{"formula": "BaSnO3 (barium tin oxide)", "sg": "Pm-3m", "case": "cubic perovskite, uniaxial tension along [111], lateral stresses relaxed", "xc": "r2SCAN meta-GGA", "remark": "past the first instability in r2SCAN", "distance between the Ba-O neighbours that the load stretches most (at 12.5% tensile strain) [Å]": 3.150, "distance between the Ba-O neighbours that the load stretches most (at 15% tensile strain) [Å]": 3.198, "distance between the Ba-O neighbours that the load stretches most (at 17.5% tensile strain) [Å]": 3.247, "distance between the Ba-O neighbours that the load stretches most (at 20% tensile strain) [Å]": 3.296, "distance between the Ba-O neighbours that the load stretches most (at 22.5% tensile strain) [Å]": 3.347, "distance between the Ba-O neighbours that the load stretches most (at 25% tensile strain) [Å]": 3.397}